Calculated properties

short-circuited TiN(111)/wz-Al0.67Sc0.33N(0001)/TiN(111) heterostructure with each electrode terminated by its Ti plane, 8 cation planes thick, ordered alloy with zigzag chains of the rarer cation, rock-salt TiN strained to fit the film, abrupt single-domain model, polarized from bottom to top, with one N vacancy in the layer of cation plane 3 from the bottom, one per 55 Å², neutral cell, planes counted from the interface that the polarization points away from | r2SCAN+rVV10 (remark: not checked against measurements; the electrode is strained by up to 5.6%) | defect-induced band-edge shift in cation plane 7 (referenced to E_F): -0.16 eV | defect-induced band-edge shift in cation plane 8 (referenced to E_F): -0.08 eV